- As1 Ba2 Br1 [R-3m, rhombohedral]: r²SCAN+rVV10 magnetic moment 0.00 μB/atom
- F8 Fe1 Mn1 [Imm2, orthorhombic]: r²SCAN+U magnetic moment 0.00 μB/atom
- Cs2SeBr6 [P-3m1]: optB86b-vdW magnetic moment 0.00 μB/atom
- B6 Ce1 Cr1 Fe1 [Imm2, orthorhombic]: r²SCAN magnetic moment 0.00 μB/atom
- Au1 La2 O4 Y1 [P4/mmm, tetragonal]: GGA-PBE magnetic moment 0.00 μB/atom
- K2 O8 Os3 [C2/m, monoclinic]: r²SCAN+rVV10 magnetic moment 0.00 μB/atom
- C1 Co3 Ga1 Mn4 [I4mm, tetragonal]: r²SCAN magnetic moment 1.94 μB/atom
- PtGa2I8 [C2/m]: r²SCAN+rVV10 magnetic moment 0.00 μB/atom